- As1 La1 O3 (space group No. 160): HSE calculated minimum vertical band gap 5.504 eV
- Nb1 Pd6 Sb1 (space group No. 123): GGA-PBEsol wavenumber of the lowest-lying optical phonon at the Brillouin zone centre (negative if imaginary) 78.71 cm-1, 300 K lattice-scattering resistivity in the basal plane 40.07 μΩ-cm, phonon-limited resistivity along the c axis at 300 K 52.94 μΩ-cm, e-ph coupling constant 0.347, electronic MFP λ<sub>e</sub> (T = 300 K) 4.378 nm
- B1 C1 Rh6 Sm2 (space group No. 225): WC average DOS within approximately ±0.4 eV of the Fermi level 1.710 states/eV per atom, spin polarization near E<sub>F</sub> 74.22 %, largest local magnetic moment (spin contribution) 5.268 Bohr magnetons
- Al1 As1 Ga3 N3 (space group No. 156), applied [1-100]–[11-20] shear of +3.6%: HISS+SOC calculated band-gap energy 0.00 eV
- Cl1 K1 N2 Na1 (space group No. 12): r²SCAN crystal density 2.087 g cm⁻³, average nearest-neighbor distance 2.084 Å, cell parameter a 14.26 Å, b-axis lattice constant 3.976 Å, unit-cell edge length c 7.078 Å, conventional unit-cell parameter β 95.13 deg
- Cd1 In4 Mg1 O8 (space group No. 216): GGA-PBEsol atomic volume 13.4 Å^3/atom
- Nb1 Zn2 Zr3 (space group No. 123): DFT-LDA (remark: doubtful: it includes the strain energy of another functional's geometry) heat of formation -0.15 eV per atom
- Al6 P1 Sb5 (space group No. 25): HSE (remark: doubtful: it includes the strain energy of another functional's geometry) heat of formation -0.33 eV per atom